Simulation summary

Within r²SCAN, against HSE06's band edges, Be on the B site in rhombohedral BiScB2O6 [R-3] is found to have a donor CTL below the CB minimum of 4.70 eV, a Be acceptor level above the valence band maximum of 0.44 eV and a distance of the deepest charge transition level from the closer band edge of 0.44 eV.
Li on the Zn site in orthorhombic Zn2PCl [Pna21] was studied in r²SCAN, against HSE06's band edges, where its donor CTL below the CB minimum equals 1.89 eV, its acceptor CTL w.r.t. VBM equals 1.17 eV and its distance of the deepest charge transition level from the closer band edge equals 1.17 eV.
The Ag interstitial in zircon (ZrSiO4) was studied in r²SCAN, against HSE06's band edges, where its donor CTL below the CB minimum equals 1.23 eV, its acceptor CTL w.r.t. VBM equals 5.21 eV and its distance of the deepest charge transition level from the closer band edge equals 1.46 eV.
Within r²SCAN+rVV10, against HSE06's band edges, the H interstitial in triclinic magnesium tin arsenide (Mg25Sn2As14) [P1] is found to have a donor CTL below the CB minimum of 0.73 eV, an acceptor CTL w.r.t. VBM of 0.47 eV, a distance of the deepest charge transition level from the closer band edge of 0.47 eV and a formation energy of interstitial H⁺ with the Fermi level at the valence band maximum of 0.70 eV.
Within r²SCAN, against HSE06's band edges, interstitial Cu in Hf3GeO8 [I-42m] is found to have a donor CTL below the CB minimum of 1.35 eV, a distance of the deepest charge transition level from the closer band edge of 2.61 eV and an acceptor CTL w.r.t. VBM of 4.76 eV.
The H interstitial in monoclinic Al2Ge2O7 [C2/c] was studied in r²SCAN, against HSE06's band edges, where its donor CTL below the CB minimum equals 1.21 eV, its acceptor CTL w.r.t. VBM equals 4.41 eV, its distance of the deepest charge transition level from the closer band edge equals 1.21 eV and its ΔE_form(H_i, q = +1, EF = E_VBM) for a H2 gas reservoir equals -2.29 eV.
The H interstitial in tetragonal gold aluminum telluride (AuAlTe2) [I-42d] was studied in r²SCAN, against HSE06's band edges, where its donor CTL below the CB minimum equals 0.65 eV, its acceptor CTL w.r.t. VBM equals 0.48 eV, its distance of the deepest charge transition level from the closer band edge equals 0.48 eV and its formation energy of interstitial H⁺ with the Fermi level at the valence band maximum equals 1.21 eV.
The Cl interstitial in β-HfB2O5 was studied in r²SCAN, against HSE06's band edges, where its donor CTL below the CB minimum equals 3.19 eV, its acceptor CTL w.r.t. VBM equals 3.17 eV and its distance of the deepest charge transition level from the closer band edge equals 3.10 eV.
Within r²SCAN+rVV10, against HSE06's band edges, the H interstitial in tetragonal indium aluminum antimonide (InAl2Sb3) [P-4m2] is found to have a donor CTL below the CB minimum of 1.07 eV, an acceptor CTL w.r.t. VBM of 0.40 eV, a distance of the deepest charge transition level from the closer band edge of 0.40 eV and a formation energy of interstitial H⁺ with the Fermi level at the valence band maximum of 1.48 eV.
Within r²SCAN, against HSE06's band edges, N on O's site in antifluorite K2O [Fm-3m] is found to have a donor CTL below the CB minimum of 2.35 eV, an acceptor CTL w.r.t. VBM of 2.78 eV and a distance of the deepest charge transition level from the closer band edge of 0.80 eV.
The H interstitial in tetragonal copper aluminum iodide (CuAlI4) [P-42c] was studied in r²SCAN, against HSE06's band edges, where its donor CTL below the CB minimum equals 2.50 eV, its distance of the deepest charge transition level from the closer band edge equals 1.34 eV, its acceptor CTL w.r.t. VBM equals 1.34 eV and its formation energy of interstitial H⁺ with the Fermi level at the valence band maximum equals 0.93 eV.
Within r²SCAN, against HSE06's band edges, the H interstitial in rhombohedral Ca3SiO [R-3m] is found to have a donor CTL below the CB minimum of 0.73 eV, an acceptor CTL w.r.t. VBM of 0.48 eV, a distance of the deepest charge transition level from the closer band edge of 0.48 eV and a formation energy of interstitial H⁺ with the Fermi level at the valence band maximum of 0.53 eV.